Calculated properties

| Formula | Symmetry | Case | Functional | Remark | Result |
|---|---|---|---|---|---|
| cubic rhenium(VI) oxide | - | neutral rhenium vacancy defect, 32-atom cell | LAK | doubtful | DOS within ~0.4 eV of EF 0.261 states/eV per atom |
| δ-TiH2 | Fm-3m | O substituting for H, 1 in 16 | PBE | - | DOS within ~0.4 eV of EF 0.449 states/eV per atom |
| A15 Ti3Ir | - | platinum atom occupying an iridium lattice site, 1 in 8 | PBEsol | - | DOS within ~0.4 eV of EF 1.254 states/eV per atom |
| PdPb2 | I4/mcm, No. 140 | - | PBEsol | - | DOS within ~0.4 eV of EF 0.484 states/eV per atom |
| L12 Pt3In | Pm-3m | - | PBEsol | - | DOS within ~0.4 eV of EF 0.659 states/eV per atom |
| CoAuCu2Sn4 | P3m1 | - | r2SCAN | - | DOS within ~0.4 eV of EF 0.439 states/eV per atom |
| iridium | - | - | PBE | - | DOS within ~0.4 eV of EF 0.989 states/eV per atom |
| Pb3CdSn2Te4Se2 | Cmmm, No. 65 | - | LDA | - | DOS within ~0.4 eV of EF 0.116 states/eV per atom |
| PdSeS | Pca21 | - | PBEsol | doubtful | DOS within ~0.4 eV of EF 0.159 states/eV per atom |
| ordered Hf0.25Zr0.75N | R-3m, No. 166 | - | PBEsol | - | DOS within ~0.4 eV of EF 0.303 states/eV per atom |
| Na2Au | I4/mcm, No. 140 | - | r2SCAN+D3(BJ)-ATM | - | DOS within ~0.4 eV of EF 0.283 states/eV per atom |
| LiLaCdP2 | Pmmm | Ga substituting for Cd, 16.7% Ga | r2SCAN | - | DOS within ~0.4 eV of EF 0.253 states/eV per atom |
| InBAsBi | R3m, No. 160 | - | PBE | - | DOS within ~0.4 eV of EF 0.101 states/eV per atom |
| Ti3MoAl8 | Imm2, No. 44 | neutral oxygen interstitial, 24-atom cell | r2SCAN | - | DOS within ~0.4 eV of EF 0.533 states/eV per atom |
| Hf3InN4 | Pm-3m, No. 221 | - | PBE | - | DOS within ~0.4 eV of EF 0.287 states/eV per atom |
| MoTaS4 | P-6m2, No. 187 | neutral hydrogen interstitial, 24-atom cell | vdW-DF-C09 | - | DOS within ~0.4 eV of EF 0.218 states/eV per atom |
| MoReS2Te2 | Imm2, No. 44 | arsenic atom occupying a tellurium lattice site (next to 1 Mo and 2 Re), 1 in 8 | PBEsol | - | DOS within ~0.4 eV of EF 0.375 states/eV per atom |
| Sn2CSi5 | Cm, No. 8 | - | PBEsol | - | DOS within ~0.4 eV of EF 0.293 states/eV per atom |
| CoAl | P63/mmc | (10-10) surface, 7.0 Å film | PBE | doubtful: the cells may differ in a second way, such as a distortion that only some of them made, so their differences needn't come from the stated change | DOS within ~0.4 eV of EF 0.930 states/eV per atom; spin polarization near the Fermi level -24.07 %; highest spin moment of any atom 0.674 μ_B |
| Heusler Ni2ZnGe | - | neutral germanium vacancy defect, 32-atom cell | PBEsol | - | DOS within ~0.4 eV of EF 0.523 states/eV per atom |
| rock salt hafnium monocarbide | - | yttrium atom occupying a hafnium lattice site, 1 in 16 | PBE | - | DOS within ~0.4 eV of EF 0.150 states/eV per atom |
| (11-20)-oriented NiAs-type chromium(II) telluride surface | - | 4.0 Å film | PBEsol | doubtful | DOS within ~0.4 eV of EF 0.814 states/eV per atom; spin polarization near the Fermi level 60.83 % |
| Ag3Ga | R-3m, No. 166 | - | PBEsol | - | DOS within ~0.4 eV of EF 0.321 states/eV per atom |
| Ta2Ag | Cmmm | - | r2SCAN | - | DOS within ~0.4 eV of EF 0.843 states/eV per atom |